Computed values

compound & symmetry & theory & result \\
\hline
HfPt6Cu & P4/mmm & r²SCAN & average Bader volume per Hf atom 11.1 Å³; average Bader volume per Pt atom 16.8 Å³; average Bader volume per Cu atom 10.3 Å³ \\
CuInCr4Te8 & F-43m, cubic & r2SCAN+rVV10 & average Bader volume per Cu atom 17.9 Å³; average Bader volume per In atom 23.9 Å³; average Bader volume per Cr atom 12.3 Å³; average Bader volume per Te atom 35.3 Å³ \\
Hf8Pd3Ag & P4/mmm, tetragonal & r²SCAN & average Bader volume per Hf atom 17.5 Å³; average Bader volume per Pd atom 22.3 Å³; average Bader volume per Ag atom 23.2 Å³ \\
V4C3 & R-3m & r²SCAN & average Bader volume per V atom 9.2 Å³; average Bader volume per C atom 10.4 Å³ \\
C14H12O4S & Cc, monoclinic & r2SCAN+rVV10 & average Bader volume per C atom 10.4 Å³; average Bader volume per H atom 6.3 Å³; average Bader volume per O atom 16.5 Å³; average Bader volume per S atom 5.6 Å³ \\
RbW3Cl9 & P-3, trigonal & r2SCAN+U & average Bader volume per Rb atom 30.6 Å³; average Bader volume per W atom 14.9 Å³; average Bader volume per Cl atom 29.1 Å³ \\
K3EuSi3O8(OH)2 & Pnma, orthorhombic & r²SCAN & average Bader volume per K atom 20.3 Å³; average Bader volume per Eu atom 15.4 Å³; average Bader volume per H atom 1.5 Å³; average Bader volume per Si atom 2.8 Å³; average Bader volume per O atom 17.9 Å³ \\
HgCrNpO6 & C2/c, monoclinic & r2SCAN+U & average Bader volume per Hg atom 19.8 Å³; average Bader volume per Cr atom 6.9 Å³; average Bader volume per Np atom 14.6 Å³; average Bader volume per O atom 13.8 Å³ \\
SrFeAgP & P4/nmm, tetragonal & r²SCAN & average Bader volume per Sr atom 19.7 Å³; average Bader volume per Fe atom 12.0 Å³; average Bader volume per Ag atom 26.9 Å³; average Bader volume per P atom 24.8 Å³ \\
BaPd2Ag & R-3m & r²SCAN & average Bader volume per Ba atom 28.6 Å³; average Bader volume per Pd atom 23.6 Å³; average Bader volume per Ag atom 23.8 Å³ \\
C16H14O5 & P21 & r2SCAN+rVV10 & average Bader volume per C atom 10.0 Å³; average Bader volume per H atom 5.9 Å³; average Bader volume per O atom 16.6 Å³ \\
Mn3Pt4Al & I4/mmm, tetragonal & r²SCAN & average Bader volume per Mn atom 10.2 Å³; average Bader volume per Pt atom 20.4 Å³; average Bader volume per Al atom 5.3 Å³ \\
niobium dioxide (NbO2) & Pbca, orthorhombic & r²SCAN & average Bader volume per O atom 11.3 Å³ \\
Sr4Ca3Ag2 & C2/m, monoclinic & r²SCAN & average Bader volume per Sr atom 35.7 Å³; average Bader volume per Ca atom 37.7 Å³; average Bader volume per Ag atom 58.7 Å³ \\
BaMg2FeH8 & P-3m1 & r²SCAN & average Bader volume per Ba atom 26.0 Å³; average Bader volume per Mg atom 5.5 Å³; average Bader volume per Fe atom 11.5 Å³; average Bader volume per H atom 9.3 Å³ \\
Zr3NbN & Pm-3m, cubic & r²SCAN & average Bader volume per Zr atom 16.7 Å³; average Bader volume per Nb atom 28.9 Å³; average Bader volume per N atom 12.0 Å³ \\
Sc5Sb & P-62m, hexagonal & r²SCAN & average Bader volume per Sc atom 20.1 Å³; average Bader volume per Sb atom 39.3 Å³ \\
Ba2Pd3As5 & Ibam, orthorhombic & r²SCAN & average Bader volume per Ba atom 24.6 Å³; average Bader volume per Pd atom 19.9 Å³; average Bader volume per As atom 21.6 Å³ \\
LiPu2Br6 & P-31m & r2SCAN+rVV10 & average Bader volume per Li atom 4.1 Å³; average Bader volume per Pu atom 22.8 Å³; average Bader volume per Br atom 39.5 Å³ \\
Pd4Cu2Zn3 & P-3m1, trigonal & r²SCAN & average Bader volume per Pd atom 16.2 Å³; average Bader volume per Cu atom 11.4 Å³; average Bader volume per Zn atom 11.5 Å³ \\
ordered Sn0.25Ge0.75O2 & Immm, orthorhombic & r²SCAN & average Bader volume per Sn atom 9.3 Å³; average Bader volume per Ge atom 6.2 Å³; average Bader volume per O atom 11.5 Å³ \\
BaSr2Ga & I4/mmm, tetragonal & r²SCAN & average Bader volume per Ba atom 36.9 Å³; average Bader volume per Sr atom 45.6 Å³; average Bader volume per Ga atom 49.1 Å³ \\
Sr2Pt3Ga5 & Ibam, orthorhombic & r²SCAN & average Bader volume per Sr atom 17.8 Å³; average Bader volume per Pt atom 25.7 Å³; average Bader volume per Ga atom 16.8 Å³ \\
K2CaZnBi2 & Ibam, orthorhombic & r2SCAN+rVV10 & average Bader volume per K atom 25.4 Å³; average Bader volume per Ca atom 16.5 Å³; average Bader volume per Zn atom 21.1 Å³; average Bader volume per Bi atom 60.1 Å³ \\